[r2SCAN] beta-Y2Si2O7 [C2/m]: calculated band gap = 5.44 eV
[mBEEF] BaRhPdSb₂, (100)-oriented slab, slab thickness of about 9 Å, indexed in the ordered cell, Rh atoms nearest the surface replaced with Co: calculated band gap = 0.00 eV
[HSE06] LaCuIn₂ [Cmcm], (110) slab, 8.3 Å thick: calculated band gap = 0.00 eV
[HISS+SOC] Zr₂MoSi₆ [C222], (001) slab, 13.4 Å thick: calculated band gap = 0.00 eV